Computed values

We ran PBEsol+SOC on TiTa5Pt2 (P-4m2) and found that its near-Fermi-level density of states (DOS, window half-width ≈ 0.2 eV) is 0.743 states/eV per atom.
When In3AlNAs3 (Cm) is calculated with HSEsol, the near-Fermi-level density of states (DOS, window half-width ≈ 0.2 eV) is 0.035 states/eV per atom.
We ran PBEsol on alpha-Sr2VO4 (+2% biaxial strain in the (001) plane) and found that its near-Fermi-level density of states (DOS, window half-width ≈ 0.2 eV) is 0.400 states/eV per atom, its spin polarisation in the vicinity of the Fermi level is 84.10 %, its maximum local spin moment is 0.635 μB, its ΔE vs. the undeformed cell is 8.915 meV atom⁻¹ and its mean in-plane normal stress in the tension-positive convention is 4.949 GPa.
When ordered LaIn0.5Ga1.5Al2 (Amm2) (-1.6% uniaxial strain along [001]) is calculated with HSE12s, the near-Fermi-level density of states (DOS, window half-width ≈ 0.2 eV) is 0.453 states/eV per atom, the ΔE vs. the undeformed cell is 1.454 meV atom⁻¹ and the uniaxial normal stress (compression negative) is -1.251 GPa.